We ran DD-PBE0 on HSE06 geometries on the Co(Zn) defect in B4 ZnO (charge +1, spin 2, about Cs symmetry, nucleus: Zn with 4 O at 1.96 to 2.03 Å, 3.23 Å from the atom with the most spin, mean of 2 alike) and found that its quadrupole coupling constant of ⁶⁷Zn is 9.85 MHz and its spin density integrated over the atom's Voronoi cell is 0.004 electrons.